DFT results

## amorphous HfO2 with 6.7 OH per 100 Å² of surface, reaction MoO2Br2 → MoO2Br* + Br*, in-plane cell area 1.19 nm²
optB88-vdW//r²SCAN+rVV10 results
remark: not checked against measurements; one patch of a glass that a learned potential made; other bonds change too
final-state energy with products adsorbed, relative to reactants at infinite separation: -1.57 eV

## methylated a-SiO2 slab modeling SiOCH, bearing 2.8 Si-CH3 groups and 1.4 OH groups per nm², reaction Hacac → acac* + H* (by O-H scission, opening one of the surface's Si-O bonds; Hacac = acetylacetone (enol)), in-plane cell area 1.45 nm²
rev-vdW-DF2//r²SCAN+rVV10 results
remark: not checked against measurements; one patch of a glass that a learned potential made; the slab may have a lower form
final-state energy with products adsorbed, relative to reactants at infinite separation: -0.82 eV

## IrF* dissociation to Ir* and F* on Ir(111) at a preadsorbed Si coverage of 16.5 nm⁻², slab cell with a surface area of 1.03 nm²
r²SCAN+rVV10//rev-vdW-DF2 results
remark: this method puts whole depositions too far uphill; the surface itself rearranges; the layer rearranges into a lower form than its reference; the layer has a lower arrangement that the search missed; the layer is metastable
reaction energy E_rxn, non-interacting separate adsorbates: -1.46 eV

## clean ruthenium (0001) surface, reaction [C5H6O2]H* + Hf(OtBu)4 → [C5H6O2]Hf(OtBu)3* + tBuOH (Hf(OtBu)4 = tetrakis(tert-butoxo)hafnium) at a full inhibitor layer of acetylacetone (enol) (bound by Hacac → C5H7O2* + ½ H2; 2.5 per nm²), less one molecule per cell,, in-plane cell area 1.57 nm²
rev-vdW-DF2//r²SCAN+rVV10 results
remark: not checked against measurements; the separated products may be too high
energy of the separated products relative to the separated reactants: -0.78 eV

## reaction cod* → cyclo[CCH2CH2CHCHCH2CH2CH]* + H* on Rh(211), cod: 1,5-cyclooctadiene
r²SCAN+rVV10//rev-vdW-DF2 results
remark: not checked against measurements; the slab's lower magnetic state isn't used
reaction energy E_rxn, non-interacting separate adsorbates: -0.31 eV

## CH3C(CH2)OH(a) → CH3C(CH)OH(a) + H(a) on RhAl(110)-Al/Rh
RPBE//rev-vdW-DF2 results
remark: not checked against measurements
reaction energy E_rxn, non-interacting separate adsorbates: 0.02 eV

## surface reaction C5H5* → cyclo[CCHCHCHCH]* + H* over W(110)
r²SCAN+rVV10//rev-vdW-DF2 results
remark: not checked against measurements
reaction energy E_rxn, non-interacting separate adsorbates: -0.45 eV

## TiN (100), bare, reaction [C2H6N]* + Ru(chd)(CO)3 → [C2H6N]Ru(chd)(CO)2* + CO (Ru(chd)(CO)3 = tricarbonyl(1,3-cyclohexadiene)ruthenium) at a full inhibitor layer of bis(dimethylamino)dimethylsilane (bound by SiMe2(NMe2)2 → SiC4H12N* + C2H6N*; 1.1 per nm²), less one molecule per cell,, in-plane cell area 1.78 nm²
rev-vdW-DF2//r²SCAN+rVV10 results
remark: not checked against measurements
final-state energy with products adsorbed, relative to reactants at infinite separation: 0.84 eV
energy of the separated products relative to the separated reactants: 1.01 eV

## Al(CH3)3Cl dissociation into Al(CH3)2Cl and CH3 on the Al-terminated (110) surface of γ-TiAl
r²SCAN+rVV10//rev-vdW-DF2 results
remark: this method puts whole depositions too far uphill; the slab's lower magnetic state isn't used
reaction energy E_rxn, non-interacting separate adsorbates: -0.54 eV

## the reaction CHOH* → CH* + OH* on Mo(110)
optB88-vdW//rev-vdW-DF2 results
remark: not checked against measurements
reaction energy E_rxn, non-interacting separate adsorbates: -2.26 eV

## clean (010) surface of orthorhombic NiSi (Pnma, b < a and b < c), reaction H2 → H* + H*, in-plane cell area 1.13 nm²
rev-vdW-DF2//r²SCAN+rVV10 results
remark: not checked against measurements; the slab has a lower form
final-state energy with products adsorbed, relative to reactants at infinite separation: 0.03 eV

## the reaction Mo(NH2)Cl3* → Mo(NH2)Cl2* + Cl* on Mo/N-terminated β-Mo2N(001)
optB88-vdW//rev-vdW-DF2 results
remark: this method puts whole depositions too far uphill
reaction energy E_rxn, non-interacting separate adsorbates: 0.11 eV

## reaction Al(CH3CH(CH2)CH3)(CH2CHCH2)* → Al(CH3CH(CH2)CH3)* + CH2CHCH2* on Al/Ir-terminated IrAl(110)
RPBE//rev-vdW-DF2 results
remark: this method puts whole depositions too far uphill
reaction energy E_rxn, non-interacting separate adsorbates: -0.72 eV

## CH3CH(CH2)CH3(a) → CH3CH(CH)CH3(a) + H(a) on CoAl(110)-Al/Co
r²SCAN+rVV10//rev-vdW-DF2 results
remark: not checked against measurements; the slab's lower magnetic state isn't used
reaction energy E_rxn, non-interacting separate adsorbates: -0.59 eV

## bond scission in CHCHC* to give CHC* and CH* on the CoSi(100) slab terminated by Co and Si and precovered with silicon at 16.2 atoms/nm², slab cell with a surface area of 1.17 nm²
r²SCAN+rVV10//rev-vdW-DF2 results
remark: not checked against measurements; the surface itself rearranges; the layer rearranges into a lower form than its reference; the layer is metastable; the slab's lower magnetic state isn't used
reaction energy E_rxn, non-interacting separate adsorbates: -0.87 eV

## bare Pt(111), reaction Hf(NMe2)4 → C8H23HfN4* + H* (by C-H scission; Hf(NMe2)4 = tetrakis(dimethylamido)hafnium) at a full inhibitor layer of bis(dimethylamino)dimethylsilane (bound by SiMe2(NMe2)2 → SiC6H17N2* + ½ H2; 1.2 per nm²), 1.67 nm² cell
r²SCAN+rVV10 results
remark: not checked against measurements; other bonds change too
final-state energy with products adsorbed, relative to reactants at infinite separation: -1.83 eV

## clean copper (111) surface, reaction [C4H10O3P]* + MoO2Cl2 → Cl* + [C4H10O3P]MoO2Cl* at a full inhibitor layer of butylphosphonic acid (bound by BuPO3H2 → PC4H10O3* + ½ H2; 5.4 per nm²), less one molecule per cell,, in-plane cell area 1.48 nm²
optB88-vdW//r²SCAN+rVV10 results
remark: not checked against measurements; the reference layer relaxed to a lower form
final-state energy with products adsorbed, relative to reactants at infinite separation: -0.90 eV

## otherwise clean Si(001)-2×1 with an in-plane strain of −1.5%, reaction GeH3* → GeH2* + H* (decomposition of an adsorbed fragment; the group's H moves to a surface Si atom that is three or more bonds from its site, and its Ge atom bonds to a surface Si atom that is bonded to its site) at the two atoms of one dimer (Si-GeH3 and Si-H), in-plane supercell area 2.29 nm²
RPBE//r²SCAN+rVV10 results
remark: not checked against measurements; a bare dimer is flat rather than buckled in some state; other bonds change too; the path was followed in a higher electronic state
reaction energy: 0.35 eV

## amorphous TiO2 with 4.1 OH per nm², carrying the product of O-H* + Ru(EtCp)2 → O-Ru(EtCp)* + EtCpH, reaction Ru(EtCp)* + H2 → RuH* + EtCpH, 1.46 nm² cell
r²SCAN+rVV10 results
remark: not checked against measurements; one patch of a glass that a learned potential made; other bonds change too
final-state energy with products adsorbed, relative to reactants at infinite separation: -0.28 eV
energy of the separated products relative to the separated reactants: 2.23 eV
energy of desorption of the volatile product: 2.51 eV

## reaction Al(C2H5)(Cp)* → Al(C2H5)* + (Cp)* on Al-terminated θ-CuAl2(001)
optB88-vdW//rev-vdW-DF2 results
remark: this method puts whole depositions too far uphill; a bond is so stretched that an adsorbate may be little more than its pieces
reaction energy E_rxn, non-interacting separate adsorbates: -0.09 eV

## SiBr3N(CH3)2* → SiBr2N(CH3)2* + Br* on the Si-terminated tetragonal MoSi2(112) surface
rev-vdW-DF2 results
remark: not checked against measurements
reaction energy E_rxn, non-interacting separate adsorbates: -1.57 eV

## unpassivated, adsorbate-free Si(001) surface, 2×1, reaction PH3(g) → PH2* + H* (dissociative adsorption) at the two atoms of one dimer (bare Ge and bare Ge), in-plane supercell area 2.36 nm²
rev-vdW-DF2//r²SCAN+rVV10 results
remark: not checked against measurements
energy change on going from the separated reactants to the product: -1.34 eV

## elementary step *CH3CH2CH3 → *CH3CH2CH2 + *H over Sc/Si-terminated ScSi(010) (lattice parameters ordered c < a < b)
r²SCAN+rVV10//rev-vdW-DF2 results
remark: not checked against measurements; the program warned about an electronic state
reaction energy E_rxn, non-interacting separate adsorbates: -0.02 eV

## the reaction Ta(NH2)I4* → Ta(NH2)I3* + I* on N-terminated ε-TaN(10-11)
RPBE//rev-vdW-DF2 results
remark: this method puts whole depositions too far uphill
reaction energy E_rxn, non-interacting separate adsorbates: -1.15 eV